Formula	Space group	System	Functional	Remark	Result
4H-SiC	P63mc	molybdenum replacing silicon, 1×10²⁰ cm⁻³ neutral defects on silicon k sites in 4H, 2 unpaired spins each	PBEsol (partly with r2SCAN force constants) + T-matrix and Boltzmann transport	the same calculation in r2SCAN missed its lab check; leaves out scattering by the defect's spin or reorientation; from a small supercell, whose images affect the defect strongly	mean phonon-defect scattering rate (2 THz) 1.5 ns⁻¹; mean phonon-defect scattering rate (3 THz) 150 ns⁻¹; mean phonon-defect scattering rate (4 THz) 210 ns⁻¹; mean phonon-defect scattering rate (6 THz) 77 ns⁻¹; mean phonon-defect scattering rate (8 THz) 79 ns⁻¹; mean phonon-defect scattering rate (12 THz) 77 ns⁻¹
beta-Ga2O3	C2/m	nitrogen replacing oxygen, three-coordinate oxygen site (two Ga_tet neighbors), defect charge -1, electron–phonon scattering not included, 1 × 10²⁰ defects per cm³	HSE06 (partly with r2SCAN force constants) + T-matrix and Boltzmann transport	the same calculation in r2SCAN missed its lab check on dopants that give free carriers; the defect's scattering is probably a little low; the longest shear waves are probably too slow	mean phonon-defect scattering rate (1 THz) 0.049 ns⁻¹
AlN	-	selenium replacing nitrogen, net charge -1 per defect, number density 1 x 10^20/cm^3, scattering by free charge carriers excluded	PBEsol (partly with r2SCAN force constants) + T-matrix and Boltzmann transport	the same calculation in r2SCAN missed its lab check on dopants that give free carriers; the defect's scattering is probably a little low	mean phonon-defect scattering rate (2 THz) 2.2 ns⁻¹; mean phonon-defect scattering rate (3 THz) 26 ns⁻¹; mean phonon-defect scattering rate (4 THz) 330 ns⁻¹; mean phonon-defect scattering rate (6 THz) 140 ns⁻¹; mean phonon-defect scattering rate (8 THz) 190 ns⁻¹; mean phonon-defect scattering rate (12 THz) 190 ns⁻¹